DFT results

r2SCAN on HSE06 geometries gives B_Si in alpha-quartz silicon dioxide (P3221) (charge +1, spin 1, about C2 symmetry, nucleus: O with 1 B at 1.41 Å and 1 Si at 1.66 Å, 2.2 Å from the atom with the most spin, mean of 2 alike) (remark: a lower, rearranged state exists; HSE06, which gave the structure, may spread the hole too far; in a test radical the isotropic part was over 25% off the all-electron value) a Fermi contact hyperfine coupling a_iso of ¹⁷O of -30.5 MHz and a ¹⁷O anisotropic hfi parameter (A∥ − a)/2 of -24.7 MHz.